At the r²SCAN+rVV10 level, K2AuGa [R3m] shows a ΔE$_{f}$ of -0.19 eV per atom.